Calculated properties

stepped Mo(321) with one top-plane Mo atom replaced by Sn
functional: RPBE on rescaled rev-vdW-DF2 geometries
remark: the same calculation in rev-vdW-DF2 missed its lab check on pure metals
energy to substitute tin for molybdenum, with solid α-tin and solid molybdenum as reservoirs: -1.80 eV
seg. energy (ref. like site at depth 4.0 Å, negative favors this site): -2.62 eV

adlayer of RuCp on Ru(0001), slab cell with a surface area of 1.59 nm²
functional: rev-vdW-DF2
remark: not checked against measurements
mean formation energy per adsorbate at 4.4 per nm², against Ru(s), CH₄(g) and H₂(g): 5.25 eV

oxygen vacancy (V_O) close to the interface between amorphous Al₂O₃ and amorphous InGaZnO₄, d = 1.6 Å from interface 2 into a-InGaZnO₄, first shell 2 In / 2 Zn, E_F = E_V (a-InGaZnO₄), μ ref. O₂ molecule
functional: HISS
remark: one site in one model; includes a wider rearrangement of the stack; not converged with the cell's size; a lower structure may be missing; not checked against measurements
defect formation energy in charge state +2: -2.74 eV

Rh₂Sb (Pnma), r2SCAN-optimized geometry with lattice parameters b < a < c
functional: DFT-PBEsol
product of bulk resistivity and electron mean free path for current along a, with constant mean free path: 27.6 ×10⁻¹⁶ Ω m²
resistivity–mean free path product for transport along b, constant-λ approximation: 22.2 ×10⁻¹⁶ Ω m²
ρ₀λ product along c (constant mean free path approximation): 17.9 ×10⁻¹⁶ Ω m²
ρ×λ figure of merit (constant mean free path, from the isotropic average of the conductivity tensor): 21.9 ×10⁻¹⁶ Ω m²

wurtzite ZnO with S on 4.17% of the anion sites, stress-free, Zn48O46S2 cell
functional: DFT-HSE06
remark: the same calculation in r2SCAN+rVV10 missed its lab check
ion-clamped dielectric constant perpendicular to c: 3.82
high-frequency relative permittivity ε_∞ along c: 3.91

amorphous InGaZnO_x (In/Ga/Zn molar ratio 3/2/1), H atom (neighbours In at 1.74 Å (which has 5 O), In at 2.00 Å (6 O); nearest O at 2.13 and 2.57 Å) at interstitial H (charge -1; as H on metal; nearest metals In at 1.7 Å, In at 2.0 Å, Ga at 2.6 Å, Ga at 2.7 Å and Ga at 3.5 Å)
functional: DFT-r2SCAN
remark: such values missed their lab check, which had only other elements; a learned potential made the glass; usually not the lowest form at this charge
C_Q(²H): 0.065 MHz
quadrupole asymmetry parameter η: 0.34

zinc-blende GeSi (F-43m), Pb on Ge's site
functional: r2SCAN with HSE06 band edges
only thermodynamically stable charge state: 0.00 e

substitutional nitrogen impurity (N_O) in an amorphous oxide of In and Zn in the atomic ratio 1:3, O site originally coordinated by four Zn atoms at 1.92, 1.96, 1.99 and 2.02 Å
functional: DFT-r2SCAN
remark: a learned potential made the glass; not checked against measurements, and a related check on crystals missed; one site in one model; in a larger cell the conduction band may take its electrons
incorporation energy of ½N₂ into the O vacancy (initial charge 0, final charge -1, Fermi energy at the CBM, negative if exothermic): 1.31 eV
incorporation energy of ½N₂ into the O vacancy (initial charge +2, final charge -1, Fermi energy at the CBM, negative if exothermic): 2.41 eV